1. amorphous WO3 with 4.1 OH per nm² (a model of tungsten's native oxide), carrying the product of Mo(PhEt)2 → Mo(PhEt)* + PhEt, H2 adsorbed, 1.46 nm² cell: r2SCAN+rVV10 (remark: one patch of a glass that a learned potential made; the precursor's own reaction is doubtful) shortest distance from the molecule's H to the surface's O 2.49 Å, Q$_{Bader}$(adsorbate) 0.00 e